{"compound": "C16H19I3N2", "space_group": "C2/m", "method": "r²SCAN+rVV10", "average Bader volume of C [Å^3]": 10.0, "average Bader volume of H [Å^3]": 6.6, "average Bader volume of N [Å^3]": 11.6, "average Bader volume of I [Å^3]": 49.2}
{"compound": "yttrium scandium sulfide (YSc₂S₂)", "space_group": "R3̄m", "method": "DFT (r2SCAN)", "average Bader charge of Y [e]": 1.71, "average Bader charge of Sc [e]": 0.83, "average Bader charge of S [e]": -1.69}
{"compound": "intermetallic La₄CuGa₃", "space_group": "P4/mmm", "method": "DFT (r2SCAN)", "reflectivity (450 nm) [%]": 60, "reflectivity (550 nm) [%]": 66, "reflectivity (633 nm) [%]": 60, "reflectivity (650 nm) [%]": 60}
{"compound": "barium protactinium vanadium oxide (Ba₃PaV₂O₉)", "space_group": "Cm", "method": "r²SCAN+U", "effective density of states in the valence band at 300 K [cm⁻³]": 1.6e+20, "energy offset ΔE to the next same-spin valence band [eV]": 0.02, "separation of the valence-band edges of the two spin channels [eV]": 1.69}